Calculated properties

C9H8AgN5O3S2 in P21 | r2SCAN+rVV10 shifted to the HSE06 gap | refractive index at 589 nm for light polarized at 16° to a: 1.74 | RI at 589 nm (along b): 1.97 | n at 589 nm along the indicatrix axis 32° from the crystallographic c axis: 2.06
Ba2TiOF6 in Cc | r2SCAN shifted to the HSE06 gap | n(589 nm) for E ⊥ bc: 1.61 | RI at 589 nm (along b): 1.62 | refractive index for 589 nm light polarised parallel to the c-axis: 1.77
hexagonal Ga(IO<sub>3</sub>)<sub>3</sub> in P6<sub>3</sub> | r2SCAN shifted to the HSE06 gap | refractive index at 589 nm (E ⊥ c): 2.10 | refractive index for 589 nm light polarised parallel to the c-axis: 1.95
LiBaYCl6 in P-31c | r2SCAN+rVV10 shifted to the HSE06 gap | refractive index at 589 nm (E ⊥ c): 1.72 | refractive index for 589 nm light polarised parallel to the c-axis: 1.71
monoclinic C<sub>4</sub>H<sub>8</sub>ClF<sub>2</sub>NO<sub>2</sub> in P2<sub>1</sub>/c | r2SCAN+rVV10 shifted to the HSE06 gap | refractive index at 589 nm for light polarized at 42° to a: 1.54 | n at 589 nm along the indicatrix axis 35° from the crystallographic c axis: 1.63 | RI at 589 nm (along b): 1.64
C16H8In2O10 in I4122 | r2SCAN+rVV10 shifted to the HSE06 gap | refractive index at 589 nm (E ⊥ c): 1.45 | refractive index for 589 nm light polarised parallel to the c-axis: 1.60
tetragonal Cs<sub>2</sub>USCl<sub>5</sub> in I4mm | r2SCAN+U shifted to the HSE06 gap | refractive index at 589 nm (E ⊥ c): 1.80 | refractive index for 589 nm light polarised parallel to the c-axis: 1.99
triclinic NaTi<sub>2</sub>(P<sub>2</sub>O<sub>7</sub>)<sub>2</sub> in P1 | r2SCAN+U shifted to the HSE06 gap | n at 589 nm along the indicatrix axis 40° from the crystallographic c axis: 1.60 | principal refractive index at 589 nm (37° from b): 1.66 | refractive index at 589 nm for light polarized at 35° to a: 1.76